First-principles data

Crystal & Symmetry & System & Functional & Result \\
\hline
ordered Si$_{0.5}$Ge$_{0.5}$C$_{2}$N$_{4}$ & P$\bar{4}$3m & - & HSE & cell volume per atom 22 Å³ per atom \\
Mo1 Se4 Te2 W2 & Cm & - & rev-vdW-DF2 & cell volume per atom 22 Å³ per atom \\
molybdenum palladium germanide (MoPd$_{2}$Ge$_{3}$) & Pmc2$_{1}$ & (110)-oriented surface, 10.0 Å film & r²SCAN & density of states within about 0.2 eV of the Fermi energy 0.444 states/eV per atom \\
intermetallic Pt$_{4}$AgZn$_{5}$ & P4/mmm & neutral point defect V$_{\mathrm{Ag}}$, 40-atom cell, from the pure elements & GGA-PBEsol & formation enthalpy 0.7 eV \\